Ru(PF₃)* on Al-terminated RuAl(100)
functional: optB88-vdW//rev-vdW-DF2
remark: the same calculation in rev-vdW-DF2 missed its lab check
formation energy referenced to solid Ru and gas-phase HF, PH₃ and H₂: -2.08 eV

BI2 adsorbed on Cu(111)
functional: optB88-vdW//rev-vdW-DF2
remark: the same calculation in rev-vdW-DF2 missed its lab check; some starts fell apart, so it may be short-lived
E_f [HI(g)/BH₃(g)/H₂(g) reference]: -2.21 eV

interstitial O in amorphous In-Zn oxide (In:Zn = 1:5), at a site where it rests at charge 0 as a peroxide ion, with O bonded to In at 2.16 Å, In at 2.21 Å, and O bonded to Zn at 1.97 Å, Zn at 2.00 Å, Fermi level at the conduction band minimum, against ½O2
functional: HSE06
remark: a learned potential made the glass; not checked against measurements, and a related check on crystals missed; one site in one model
formation energy of the defect in the 0 charge state: 0.67 eV
formation energy of the defect in the -2 charge state: -0.86 eV

N on O's site in amorphous In-Zn oxide (In:Zn = 2:1), at an O site originally bonded to In at 2.11 Å, In at 2.14 Å, In at 2.16 Å, Zn at 2.39 Å, Fermi level at the conduction band minimum, against ½N2 and ½O2
functional: HISS
remark: a learned potential made the glass; not checked against measurements, and a related check on crystals missed; one site in one model
formation energy of the defect in the +1 charge state: 5.72 eV
formation energy of the defect in the -1 charge state: 4.81 eV

interstitial H near SiO₂ on the (0001) and (000-1) faces of 4H-SiC, 2.0 Å into the amorphous SiO2 from interface 2, the C face, (000-1), of 4H-SiC against SiO2, bonded to 1 O at charge +1, bonded to 1 C at charge -1, Fermi level at the VBM of 4H-SiC, against H2 molecules
functional: r²SCAN
remark: one site in one model; not checked against measurements
formation energy, charge state +1: -0.36 eV

interstitial O in amorphous In-Ga-Zn oxide (In:Ga:Zn = 10:1:1), at a site where it rests at charge 0 as a peroxide ion, with O bonded to In at 2.24 Å, Ga at 2.26 Å, In at 2.27 Å, and O bonded to In at 2.14 Å, In at 2.29 Å, Fermi level at the conduction band minimum, against ½O2
functional: HSE06
remark: a learned potential made the glass; not checked against measurements, and a related check on crystals missed; a single hole may be bound too weakly; one site in one model
formation energy of the defect in the -1 charge state: 0.84 eV

RhCl(CO)/Rh(211) adsorption system
functional: rev-vdW-DF2
remark: this method missed its lab check
E_f [Rh(s)/CH₄(g)/H₂O(g)/HCl(g)/H₂(g) references]: -0.44 eV

acac adsorbed on Al/Ni-terminated NiAl(110), acac: acetylacetonate
functional: r2SCAN+rVV10//rev-vdW-DF2
remark: the same calculation in rev-vdW-DF2 missed its lab check
E_f [CH₄(g)/H₂O(g)/H₂(g) reference]: 4.61 eV